| crystal | space group | theory | bulk modulus K [GPa] | observed |
|---|---|---|---|---|
| thorium | No. 225 | r²SCAN | 56 | bulk modulus 58 GPa (α) |
| olivine-type CaCoGeO₄ | - | r2SCAN+U | 111 | - |
| AgZn₂InS₄ | No. 82 | r²SCAN | 70 | - |
| NiGa15Si8Te8 | C2 | r2SCAN+rVV10 | 59 | - |